* rhombohedral IMo3S3 (R-3), neutral Mo vacancy (V(Mo)), 28-atom cell: r2SCAN electronic density of states near the Fermi level (within about 0.4 eV) 0.399 states/eV per atom